Simulation summary

Calculations on a Cu atom occupying a Zn lattice site (site 2 of 2) in tetragonal Zr4NiZn3 in P4/mmm (1 in 12) with GGA-PBEsol yield a density of states N(E) averaged over approximately E_F ± 0.4 eV of 0.804 states/eV per atom.

With N12, we obtain for trigonal Rb2KTaNb2O9 in P3m1 a CBM effective mass of 0.89 mₑ.

Calculations on the (110) tetragonal CaSn2S3 surface in I4/mmm (8.6 Å film) with HSEsol yield an electron affinity χ of 3.07 eV.

With GGA-PBEsol, we obtain for tetragonal Lu2Si2O7 in P43212 a one-third of the trace of the high-frequency dielectric tensor of 3.543, a zero-frequency electronic refractive index (directional average) of 1.882 and a birefringence (n_e − n_o) of -0.013. As measured, Lu2Si2O7 (C2/m) has a refractive index of 1.74 (Ce-doped).

With PET-MAD-S 1.6 (machine-learned potential), we obtain for BaPtBi in P63/mmc a modulus of rigidity (Hill average) of 16.43 GPa, a modulus of elasticity (Hill average) of 44.56 GPa, an elastic stiffness constant C11 of 92.06 GPa, an elastic stiffness constant C12 of 74.58 GPa, an elastic stiffness constant C13 of 22.28 GPa and an elastic stiffness constant C33 of 68.35 GPa.

Calculations on a neutral H interstitial in SrY3Zn4 in P4/mmm (32-atom cell) with r²SCAN+rVV10 yield a density of states N(E) averaged over approximately E_F ± 0.4 eV of 0.670 states/eV per atom.

Calculations on the (110) tetragonal Cr4Al surface in I4/m (9.0 Å film) with GGA-PBEsol yield an E_surf of 3.73 J m-2.

With r²SCAN, we obtain for neutral Si on the Ge site (site 3 of 5) in orthorhombic ordered Sn0.25Ge0.625Si0.125 in Pmm2 (32-atom cell) a calculated energy of the lowest unoccupied state relative to the highest occupied state of 0.028 eV.

Calculations on a W atom occupying a Zr lattice site in tetragonal ZrNi4P2 in P42/mnm (1 in 4) with MGGAC yield a density of states N(E) averaged over approximately E_F ± 0.4 eV of 0.672 states/eV per atom.

With r²SCAN, we obtain for a neutral interstitial Li atom in tetragonal Ba3Sc2O7 in I4/mmm (60-atom cell, from the pure elements) (remark: doubtful: a missing or small moment may come from starting with too little spin, or none) a defect formation energy of -2.43 eV.

With revTPSS, we obtain for a neutral Pt vacancy (next to 3 Ga) in hexagonal Mg4Pt2GaSi in P-6m2 (32-atom cell) a density of states N(E) averaged over approximately E_F ± 0.4 eV of 0.228 states/eV per atom.

With GGA-PBEsol, we obtain for a film, in (110) orientation, of ordered Zr0.5Ti0.5Pd (about 13 Å thick (on the ordered crystal's own axes)) a unit cell dimension a of 4.335 Å, a lattice constant b of 7.054 Å, a mean distance to the closest neighbouring atom of 2.671 Å and a thickness d from the bottommost to the topmost atom of 11.07 Å.